RhHg4 (No. 229), (110) facet / r2SCAN+rVV10 / work function Φ: 3.90 eV
Mo6ZnP (Pm-3), (201) surface / r²SCAN / work function Φ: 4.57 eV